crystal & symmetry & system & functional & remark & mean electron effective mass [electron masses] & experiment \\
\hline
rock-salt magnesium monosulfide & - & (001)-plane biaxial strain: +1% & RPBE & - & 0.36 & - \\
ZrSiC2 & R3m & +2.25% uniaxial strain along [0001] & mBJ & - & 0.54 & - \\
zinc-blende aluminum monophosphide & #216 & (001)-plane biaxial strain: +0.5% & PBE+D3 & doubtful: the result may have an error that comes from the set-up or the analysis & 0.34 & - \\
LiZnF3 & #221 & - & DFT-r2SCAN & - & 0.53 & - \\
ordered Sr0.75Ca0.25S & #221 & - & DFT-PBE & - & 0.41 & - \\
AgRhO2 & #166 & keeping the NaRhO2 lattice & DFT-PBE & doubtful: the gap is so narrow that the bands may be inverted & 0.58 & - \\
cubic antiperovskite Ca3NSb & - & (111)-plane biaxial strain: -2% & PBE+D4 & doubtful: the gap is so narrow that the bands may be inverted & 0.12 & - \\
zinc-blende boron monophosphide & - & - & LDA+SOC & - & 0.31 & electron mass = 0.67 m_e (zincblende, 300 K) \\
rock-salt lithium fluoride & - & - & DFT-PBE & - & 0.84 & - \\
ordered Ga0.25Al0.75Sb & #115 & - & DFT (LDA) & - & 0.14 & - \\
B4 zinc monoxide & - & (0001)-plane biaxial strain: +3.6% & DFT-PBEsol & - & 0.13 & unstrained ZnO (P63mc): electron mass = 0.26 m_e \\
vacancy-ordered double perovskite Cs2SnCl6 & Fm-3m & +1% biaxial strain in the (001) plane, other dimensions held & AM05 & - & 0.71 & - \\